According to HSE06, a Ge vacancy near the SiO2/strained Si0.5Ge0.5(001) interface (in-plane lattice parameter of Si) (4.9 Å from interface 1 on the Si0.5Ge0.5 side, at a site with 2 Ge and 2 Si nearest neighbours) (remark: one site in one model; one charge is only metastable; this method missed its lab check) has an Et − Ev (+1/0), Si0.5Ge0.5 of -0.39 eV, a depth of the (+1/0) level below the Si0.5Ge0.5 conduction band minimum of 1.13 eV, a thermodynamic charge-state transition energy (+1/0) measured from the valence band top of amorphous SiO2 of 3.59 eV and a trap level (+1/0) below EC of a-SiO2 of 3.88 eV.